Calculated properties

According to r²SCAN, orthorhombic CaAgO<sub>2</sub> (space group #65) has an average Bader volume per Ag atom of 15.6 Å^3, an average Bader volume per Ca atom of 11.3 Å^3 and an average Bader volume per O atom of 12.9 Å^3.
At the r2SCAN+U level, tetragonal LiGaV<sub>4</sub>O<sub>8</sub> (space group #82) shows an average Bader volume per Li atom of 3.0 Å^3, an average Bader volume per Ga atom of 9.1 Å^3, an average Bader volume per V atom of 7.8 Å^3 and an average Bader volume per O atom of 12.7 Å^3.